DFT-r2SCAN predicts that W-substituted In2O3 (Ia-3, 3.12% of In atoms replaced, dopant density 9.5×10²⁰ cm⁻³) (uncharged dopants in a regular array, each next to 6 oxygen atoms, r2SCAN lattice as before doping, point symmetry 2 at the dopant, SOC ignored) (remark: not checked against measurements; another form is close in energy, and other methods may prefer it) has a rigid-band Fermi level above the CBM of the pristine host at the same electron density of 1.207 eV and a Fermi-level density of states N(E_F) for the same number of electrons in rigid host bands of 1.6e+21 per eV per cm³.
r²SCAN-D4//ωB97X-D3(BJ) predicts that the gas-phase dissociative electron attachment e⁻ + HfBr(NMe2)2 → Hf(NMe2)2 + Br⁻ (remark: not checked against measurements) has a thermochemical onset at 0 K of 1.62 eV.
ωB97M-V//ωB97X-D3(BJ) predicts that the gas-phase dissociation GaI⁻ → Ga + I⁻ (remark: not checked against measurements) has a D(0 K) of 0.90 eV.
ωB97X-D3(BJ) gives gaseous Ru(NH2)2 (name: diamidoruthenium) (remark: a ground state's spin is unsure) a q_Hirshfeld(Ru) of 0.33 e, a stockholder (Hirshfeld) charge on each amido group of -0.17 e, a Ru Hirshfeld spin population of 1.85 and a spin population per NH2 ligand (Hirshfeld) of 0.07.
rev-vdW-DF2 predicts that an ordered monolayer of the alcohol C10H5F17O (R-OH → RO* + H*, R = 1H,1H,2H,2H-perfluorodecyl, H* on a surface anion) on clean (-111) surface of monoclinic HfO2 (remark: this kind of calculation missed its lab check; at one density or more, protons moved, so the layer isn't quite the equation's product) has a more stable of the coverages 2.29 and 3.44 by energy per molecule of 2.29 molecules/nm².
rev-vdW-DF2 predicts that a 3-layer stack of WSi2N4 in AbBcBbA BcCaCcB CbBaBbC stacking (sites lettered from the bottom, anions in capitals) (remark: not checked against measurements) has a mean electrostatic potential at the atomic positions in layer 2 referenced to that in layer 1 (bottom layer counted first) of 141.4 mV and a mean electrostatic potential at the atomic positions in layer 3 referenced to that in layer 2 (bottom layer counted first) of -0.6 mV.
r²SCAN+rVV10 gives m-phase Hf0.5Zr0.5O2 (P21/c) containing aluminum at 12.5% and tungsten at 6.25% of all cations (relaxed lattice parameters and positions (zero stress), one Hf13Zr13Al4W2O64 SQS, no configurational averaging) (remark: not checked against measurements) a smallest of the three pseudocubic lattice parameters of 5.072 Å, a length of the middle pseudocubic axis of 5.088 Å and a maximum pseudocubic lattice parameter of 5.316 Å.
DFT-r2SCAN predicts that an In atom (bonded to 5 O; to 6 O without the defect; 3.07 Å from the defect) at an O vacancy (charge 0; the missing O was bonded to 2 In and 1 Ga; nearest metals In at 1.5 Å, Ga at 1.9 Å, Zn at 3.0 Å, In at 3.1 Å and Ga at 3.4 Å) in amorphous InGaZnO4 of low density (4.75 g/cm³) (remark: not checked against measurements; a learned potential made the glass; includes a lasting rearrangement of the glass; with the core hole its sign may differ) has a ΔE_B(In 1s, initial state) with respect to the pristine-film In average of -0.16 eV and an initial-state indium 1s core-electron binding energy minus that of the same atom without the defect of 0.01 eV.
CCSD(T)//ωB97X-D3(BJ) gives the electron-induced dipolar dissociation of gaseous HfF3Cl into F⁻ and HfF2Cl⁺ (remark: not checked against measurements) a thermochemical onset at 0 K of 11.54 eV.
HSE06 on r²SCAN geometries predicts that an O atom (bonded to 1 In and 2 Ga at 1.80 to 2.50 Å) in amorphous In-Ga-Zn oxide (In:Ga:Zn = 1:4:1) (defect-free, quenched sample 1) (remark: such values missed their lab check; a learned potential made the glass) has an electric quadrupole coupling constant C_Q of the O-17 nucleus of 5.52 MHz.
r²SCAN-D4//ωB97X-D3(BJ) predicts that the gas-phase reaction Al(CH3CH(CH3)O)(CH3)2 + cyclo[OSiH2OSiH2OSiH2] → Al(OSiH2OSiH2OSiH2CH3)(CH3CH(CH3)O)(CH3) (second reactant: a molecular model of a siloxane ring of three Si; surface modeled: silica) (remark: not checked against measurements; the new group bends back onto the metal, which a surface may not allow) has a ΔH_rxn at 298 K of -134.0 kJ/mol.
transition-state theory on ωB97M-V//r²SCAN+rVV10 predicts that the reaction OH* + EtSH → SEt* + H2O (EtSH = ethanethiol) on a-Al2O3 (7.2 OH/nm²) (surface cell area 1.11 nm², p = 10 Pa) (remark: r2SCAN+rVV10 missed its lab check on sticking probabilities; an unconfirmed saddle; one patch of a glass that a learned potential made; other bonds change too; the slab has a lower form; with estimated vibrations) has a log10 of the net rate per site in s⁻¹ at 150 °C, for this reaction in the absence of competing ones of -9.2, a log10 of the net rate per site in s⁻¹ at 250 °C, for this reaction in the absence of competing ones of -6.8, a log10 of the net rate per site in s⁻¹ at 350 °C, for this reaction in the absence of competing ones of -5.2 and a log10 of the net rate per site in s⁻¹ at 450 °C, for this reaction in the absence of competing ones of -4.1.